Simulation summary

1. A15 Nb3Al in Pm-3n, silver-on-niobium substitution, 1 of 24 replaced: r2SCAN+SOC D(E) averaged from about 0.4 eV below to about 0.4 eV above E_F 0.974 states/eV per atom
2. BaAu8Zn4 in C2/m: DFT (r2SCAN) D(E) averaged from about 0.4 eV below to about 0.4 eV above E_F 0.281 states/eV per atom
3. WRuNi2 in P4/mmm, neutral tungsten vacancy defect, supercell size: 32 atoms: HISS D(E) averaged from about 0.4 eV below to about 0.4 eV above E_F 0.433 states/eV per atom
4. PbSnS2 in P3m1: DFT (LDA) D(E) averaged from about 0.4 eV below to about 0.4 eV above E_F 0.098 states/eV per atom
5. Ti6ZnBi in Pm-3, Mg substituting for Bi, 1 in 4: SG4 (remark: doubtful: the average over energy may be far from the value at the Fermi level itself, and can even change the other way) D(E) averaged from about 0.4 eV below to about 0.4 eV above E_F 1.412 states/eV per atom
6. V2CS in P63/mmc: mBEEF D(E) averaged from about 0.4 eV below to about 0.4 eV above E_F 0.689 states/eV per atom
7. WRhCo2 in Amm2: DFT (r2SCAN) D(E) averaged from about 0.4 eV below to about 0.4 eV above E_F 0.596 states/eV per atom, spin polarization near the Fermi level -2.28 %, largest atomic spin magnetic moment 1.206 μ_B
8. Ca2RhAl3 in R-3m, neutral rhodium-on-aluminum antisite defect, supercell size: 24 atoms: rMS-RPBEl D(E) averaged from about 0.4 eV below to about 0.4 eV above E_F 0.543 states/eV per atom
9. Ta2RuPt in I4/mmm: r2SCAN+SOC D(E) averaged from about 0.4 eV below to about 0.4 eV above E_F 0.703 states/eV per atom
10. L10 AuCu, scandium-on-copper substitution, 1 of 16 replaced: HSE12s (remark: doubtful: it relaxed to a cell whose proportions differ from the given one's by over 8%) D(E) averaged from about 0.4 eV below to about 0.4 eV above E_F 0.250 states/eV per atom
11. La2RhSi3 in P6/mmm, neutral N interstitial, 24-atom cell: DFT-PBEsol D(E) averaged from about 0.4 eV below to about 0.4 eV above E_F 0.424 states/eV per atom
12. CoNi2Cu5 in Pm, neutral Ni vacancy (next to 1 Co, 7 Cu and 4 Ni), 32-atom cell: BEEF-vdW D(E) averaged from about 0.4 eV below to about 0.4 eV above E_F 0.776 states/eV per atom, spin polarization near the Fermi level -48.24 %, net spin magnetization integrated over the cell 8.947 μ_B, largest atomic spin magnetic moment 1.723 μ_B
13. Pd6Au5Al in Immm, neutral Pd vacancy (next to 2 Al, 6 Au and 5 Pd), 24-atom cell: DFT-PBEsol (remark: doubtful: it relaxed to a cell whose proportions differ from the given one's by over 8%) D(E) averaged from about 0.4 eV below to about 0.4 eV above E_F 0.481 states/eV per atom
14. purple plague (AuAl2) in Fm-3m, Na substituting for Al, 3.12% Na: DFT (r2SCAN) (remark: doubtful) D(E) averaged from about 0.4 eV below to about 0.4 eV above E_F 0.332 states/eV per atom
15. In2Au6SnSb in Pmm2: DFT (r2SCAN) D(E) averaged from about 0.4 eV below to about 0.4 eV above E_F 0.359 states/eV per atom
16. Mo3Al8 in C2/m, iron-on-molybdenum substitution (12-fold site), 1 of 9 replaced: DFT-PBEsol D(E) averaged from about 0.4 eV below to about 0.4 eV above E_F 0.227 states/eV per atom, spin polarization near the Fermi level 1.29 %, net spin magnetization integrated over the cell 1.911 μ_B, largest atomic spin magnetic moment 1.739 μ_B
17. Sr2Au6Zn3 in R-3c, neutral zinc vacancy defect, supercell size: 44 atoms: DFT-PBEsol D(E) averaged from about 0.4 eV below to about 0.4 eV above E_F 0.347 states/eV per atom
18. Sr2Au4InGa3 in P-4m2, neutral gold self-interstitial, supercell size: 30 atoms: WC D(E) averaged from about 0.4 eV below to about 0.4 eV above E_F 0.406 states/eV per atom
19. YRh2Sn in P4/mmm, neutral rhodium-on-yttrium antisite defect, supercell size: 32 atoms: SG4 D(E) averaged from about 0.4 eV below to about 0.4 eV above E_F 0.591 states/eV per atom
20. Pt2Au13 in P-1, neutral Au vacancy (site 4 of 7), 30-atom cell: DFT-PBEsol D(E) averaged from about 0.4 eV below to about 0.4 eV above E_F 0.330 states/eV per atom
21. Mn5Si3-type Zr5Si3 in P63/mcm: DFT (r2SCAN) D(E) averaged from about 0.4 eV below to about 0.4 eV above E_F 0.482 states/eV per atom
22. TaWMo2C4 in P3m1, boron-on-carbon substitution (next to 3 Ta and 3 W), 1 of 16 replaced: hybrid DFT (HSE06) D(E) averaged from about 0.4 eV below to about 0.4 eV above E_F 0.292 states/eV per atom
23. ScTe in P4/nmm, neutral tellurium-on-scandium antisite defect, supercell size: 32 atoms: hybrid DFT (HSE06) D(E) averaged from about 0.4 eV below to about 0.4 eV above E_F 0.483 states/eV per atom
24. MgTaNi2 in P4/mmm: HSE12 D(E) averaged from about 0.4 eV below to about 0.4 eV above E_F 0.295 states/eV per atom
25. TiZrCoSi2 in F222: DFT (LDA) D(E) averaged from about 0.4 eV below to about 0.4 eV above E_F 0.972 states/eV per atom, spin polarization near the Fermi level 8.79 %, largest atomic spin magnetic moment 0.415 μ_B
26. 1T-TiSe2 in P-3m1, Y substituting for Ti, 1 in 9: HSE06+D3(BJ) D(E) averaged from about 0.4 eV below to about 0.4 eV above E_F 0.144 states/eV per atom
27. Sc3RuCoGa4 in P3, neutral scandium vacancy defect, supercell size: 27 atoms: r2SCAN+rVV10 D(E) averaged from about 0.4 eV below to about 0.4 eV above E_F 0.566 states/eV per atom
28. khatyrkite (Al2Cu): hybrid DFT (HSE06) D(E) averaged from about 0.4 eV below to about 0.4 eV above E_F 0.292 states/eV per atom
29. La4Ir3Ga in Pmm2, Co substituting for Ir (site 2 of 3), 1 in 12: DFT (r2SCAN) D(E) averaged from about 0.4 eV below to about 0.4 eV above E_F 0.619 states/eV per atom
30. Fe15Pd in Pm-3m, neutral iron vacancy defect (site 1 of 4), supercell size: 32 atoms: DFT (LDA) D(E) averaged from about 0.4 eV below to about 0.4 eV above E_F 1.100 states/eV per atom, spin polarization near the Fermi level 13.88 %, net spin magnetization integrated over the cell 62.96 μ_B, largest atomic spin magnetic moment 2.310 μ_B
31. Au2Cu8Ge in C2/m: DFT (LDA) D(E) averaged from about 0.4 eV below to about 0.4 eV above E_F 0.319 states/eV per atom
32. La2Pt3HfGe4 in P-4m2, Al substituting for Pt (4-fold site), 16.7% Al: r2SCAN+SOC D(E) averaged from about 0.4 eV below to about 0.4 eV above E_F 0.408 states/eV per atom